Simulation summary

r2SCAN+U run on VO2(B) finished: shear modulus = 62.8 GPa, Young's modulus (Y) = 169 GPa
r2SCAN run on PdV2N in P6_3/mmc finished: shear modulus = 103 GPa, Young's modulus (Y) = 269 GPa
r2SCAN run on CoBaN in Pnma finished: shear modulus = 23 GPa, Young's modulus (Y) = 60 GPa
r2SCAN run on Ti5Sn3O in P63/mcm finished: shear modulus = 70 GPa, Young's modulus (Y) = 177 GPa
r2SCAN run on Li4B2O5 in C2/c finished: shear modulus = 37 GPa, Young's modulus (Y) = 96 GPa
r2SCAN run on Fe13Ge3 in Pm-3m finished: shear modulus = 33 GPa, Young's modulus (Y) = 91 GPa
r2SCAN run on YN3O9 in R3 finished: shear modulus = 8 GPa, Young's modulus (Y) = 21 GPa
r2SCAN run on Hf3Se4 in P6_3/m finished: shear modulus = 39 GPa, Young's modulus (Y) = 99 GPa
r2SCAN run on YNiAl5 in Cmcm finished: shear modulus = 19 GPa, Young's modulus (Y) = 53 GPa
r2SCAN run on Sn3NiBa in I4mm finished: shear modulus = 35 GPa, Young's modulus (Y) = 88 GPa
r2SCAN run on matlockite-type SrClF in P4/nmm finished: shear modulus = 28 GPa, Young's modulus (Y) = 71 GPa
r2SCAN run on Pd5Se4 in P2_1/c finished: shear modulus = 30 GPa, Young's modulus (Y) = 82 GPa
r2SCAN run on Pr2SiP in Cmcm finished: shear modulus = 47 GPa, Young's modulus (Y) = 118 GPa
r2SCAN run on Ti4Cu3NaO12 in Im-3 finished: shear modulus = 111 GPa, Young's modulus (Y) = 285 GPa
PBEsol run on V3CAs in Cmcm finished: shear modulus = 86 GPa, Young's modulus (Y) = 226 GPa
r2SCAN run on RuSc3Si3 in Pnma finished: shear modulus = 78 GPa, Young's modulus (Y) = 193 GPa
r2SCAN run on double perovskite WMnBa2O6 in Fm-3m finished: shear modulus = 67 GPa, Young's modulus (Y) = 172 GPa
r2SCAN+rVV10 run on Hf3ZrO8 in I-42m finished: shear modulus = 74 GPa, Young's modulus (Y) = 198 GPa
r2SCAN run on CaZrMn4Si4 in P4/mmm finished: shear modulus = 83 GPa, Young's modulus (Y) = 205 GPa
r2SCAN run on CdLiCl3 in C2/m finished: shear modulus = 13 GPa, Young's modulus (Y) = 33 GPa
r2SCAN run on Cu3Pt4Mn in I4/mmm finished: shear modulus = 74 GPa, Young's modulus (Y) = 199 GPa
r2SCAN+rVV10 run on SnLi4Se4 in Pnma finished: shear modulus = 13 GPa, Young's modulus (Y) = 34 GPa
r2SCAN run on InReZr2 in P4/mmm finished: shear modulus = 66 GPa, Young's modulus (Y) = 170 GPa
r2SCAN run on TiCd2O4 in P4_322 finished: shear modulus = 42 GPa, Young's modulus (Y) = 114 GPa